Calculated properties

(101)-oriented alpha-cristobalite SiO2 with 4.9 Q3 Si-OH surface sites per nm², band of the antisymmetric deformation of SiH3 bonded to O (2 modes per cell) at the reacting site before the step O-SiH3* + H2O → O-SiH2(OH)* + H2 (earlier: SiH3(NiPr2) binds at O-H and loses NiPr2 as HNiPr2), 1.6 nm² surface cell
functional: r2SCAN+rVV10
remark: such values missed their lab check in r2SCAN+rVV10
harmonic wavenumber of the band's lowest mode: 957 cm-1
harmonic wavenumber of the band's highest mode: 971 cm-1
harmonic wavenumber (as seen by a field normal to the surface): 957 cm-1
harmonic wavenumber (as seen by a field parallel to the surface): 964 cm-1

β-phase Si3N4 (0001) surface with areal densities of 6.0 NH2/nm² and 6.0 NH/nm², band of the rock of NH2 bonded to Si (3 modes per cell) at the reacting site before the step N-H* + Hf(OMe)4 → N-Hf(OMe)3* + MeOH, 1.5 nm² surface cell
functional: r2SCAN+rVV10
remark: such values missed their lab check in r2SCAN+rVV10; less sure, as it couples to atoms that were held
harmonic wavenumber of the band's lowest mode: 871 cm-1
harmonic wavenumber of the band's highest mode: 899 cm-1
harmonic wavenumber (as seen by a field normal to the surface): 895 cm-1
harmonic wavenumber (as seen by a field parallel to the surface): 890 cm-1